crystal; symmetry; functional; ΔE(VB1–VB2) [eV]
DyRb2S4Tb; #10; r2SCAN+rVV10; 0.00
FrLuF4; C2/c; DFT (r2SCAN); 0.00